When the (11-20) surface plane of 3R-CuInO<sub>2</sub> (d<sub>slab</sub> = 6.7 Å) is calculated with vdW-DF-cx (remark: doubtful: it includes the strain energy of another functional's geometry), the specific surface energy is 1.15 J/m².